## MgO6Sr2Te(11-1) surface (No. 12)
DFT-r2SCAN results
γ_surf: 1.5 J m-2

## BNb11Si11Ta(110) surface (No. 1)
DFT-r2SCAN results
γ_surf: 1.6 J m-2

## Al5GeTi2(111) surface (No. 115)
DFT-r2SCAN results
γ_surf: 1.6 J m-2

## Ag2TiTe3 (C2/m), (11-1) surface
r2SCAN+rVV10 results
remark: perhaps lowered by a distortion
γ_surf: 0.3 J m-2